First-principles data

surface reaction SiFI2_ads → SiFI_ads + I_ads on NiSi(111), Ni/Si termination; RPBE//rev-vdW-DF2 (remark: not checked against measurements; the surface itself rearranges; an adsorbate has partly split); ΔE of reaction with adsorbates at infinite separation -0.65 eV
formation of cyclo[CH2CH2CHCHCH]* and H* from cyclo[CH2CH2CH2CHCH]* on the IrAl(110) facet with Al/Ir termination; rev-vdW-DF2 (remark: not checked against measurements); ΔE of reaction with adsorbates at infinite separation -0.09 eV
reaction Ir(Me-amd)(CO)* → Ir(Me-amd)* + CO* on Ir(111), Me-amd: N,N'-dimethylacetamidinate; r2SCAN+rVV10//rev-vdW-DF2 (remark: this method puts whole depositions too far uphill); ΔE of reaction with adsorbates at infinite separation 0.10 eV
a-SiO2 (1 OH per 6 Si, Si36O75H6 supercell), reaction Si-OH + NH3 → Si-NH2 + H2O of one molecule with one Si-OH bond, at one 1.61 Å bond picked as typical, with the attacked Si bonded to 4 O, and the leaving O to 1 H and 1 Si at an angle of 119° to the bond; PBE0-D3(BJ) on r2SCAN+rVV10 geometries (remark: the same calculation in r2SCAN+rVV10 missed its lab check on reaction energies; the glass is a bond-switching model); E_products − E_reactants (free molecule and empty glass as reactants, byproduct removed to the gas phase) 0.37 eV
amorphous Si2N2O functionalized with NH2 at 1.7/nm², OH at 3.4/nm² and NH at 3.4/nm², reaction Hf(NMe2)4 → HfC8H24N4(H)* (in which the surface's O-H bond parts, with what it took from the surface in brackets; Hf(NMe2)4 = tetrakis(dimethylamido)hafnium), 1.18 nm² cell; ωB97M-V//r2SCAN+rVV10 (remark: not checked against measurements; its edge-sharing tetrahedra may be unusually reactive; one patch of a glass that a learned potential made; the slab has a lower form); energy of the adsorbed products relative to the separated reactants -1.89 eV
surface reaction CH3CHNCH3_ads → CH3CNCH3_ads + H_ads on Al3Sc(111), Al/Sc termination; RPBE//rev-vdW-DF2 (remark: not checked against measurements); ΔE of reaction with adsorbates at infinite separation -0.03 eV
bond scission of adsorbed CH3C(O)O that gives CH2C(O)O* and H* on rhodium (111); optB88-vdW//rev-vdW-DF2 (remark: not checked against measurements); ΔE of reaction with adsorbates at infinite separation 0.48 eV
the reaction MoCp2* → Mo(cyclo[CCHCHCHCH])(Cp)* + H* on Mo(321); RPBE//rev-vdW-DF2 (remark: this method puts whole depositions too far uphill); ΔE of reaction with adsorbates at infinite separation -1.01 eV
reaction P2* → 2 P* on Si-terminated MnP-type RhSi(011) (axes b < a < c); r2SCAN+rVV10//rev-vdW-DF2 (remark: not checked against measurements); ΔE of reaction with adsorbates at infinite separation -0.36 eV
scission of SiICH2CHCH2* into SiCH2CHCH2* and I* on the (011) face of IrSi terminated by Si (axes b < a < c); r2SCAN+rVV10//rev-vdW-DF2 (remark: not checked against measurements); ΔE of reaction with adsorbates at infinite separation 0.28 eV
bond scission of adsorbed CF2C(O)CHC(CF3)O that gives CF3C(O)CHC(CF)O* and F* on ruthenium (0001); optB88-vdW//rev-vdW-DF2 (remark: not checked against measurements); ΔE of reaction with adsorbates at infinite separation -0.49 eV
bond scission of adsorbed AlHBr that gives AlBr* and H* on tungsten (110); rev-vdW-DF2 (remark: this method puts whole depositions too far uphill); ΔE of reaction with adsorbates at infinite separation -0.17 eV